c-indium oxide, Ag at the In position, charge +1, spin 1/2, on the In site with 6 O at a mean 2.18 Å, about Ci symmetry, nucleus: In with 6 O at 2.11 to 2.22 Å, 3.84 Å from the atom with the most spin, mean of 2 alike; DD-PBE0 on HSE06 geometries (remark: the isotropic part lacks core polarization); isotropic ¹¹⁵In hyperfine coupling a: -7.85 MHz; axial ¹¹⁵In hyperfine coupling b (A∥ = a + 2b): 0.67 MHz